{"formula": "monoclinic AgCu5Sn2", "sg": "Pm", "case": "(010)-plane biaxial strain: +2%", "xc": "PET-MAD-S 1.6 (machine-learned potential)", "volume [Å³ per atom]": 15.2}